DFT results

formula, symmetry, case, theory, remark, result
CoMn₃, P4/mmm, -, PBE, doubtful, N(E) within ~0.2 eV of EF 0.939 states/eV per atom; avg. Fermi velocity vF 2.091 10⁵ m/s; spin polarization around the Fermi energy 67.58 %; largest on-site spin moment 2.710 μB
Sc2YN3, P-3m1, on the lattice of Sc2InN3, TPSS, -, N(E) within ~0.2 eV of EF 0.028 states/eV per atom
CoRuMo₄, R3̄m, at 3 GPa, PBEsol, -, N(E) within ~0.2 eV of EF 1.329 states/eV per atom
CrMoNb₃N₅, P3m1, at 6 GPa, r2SCAN, -, N(E) within ~0.2 eV of EF 0.419 states/eV per atom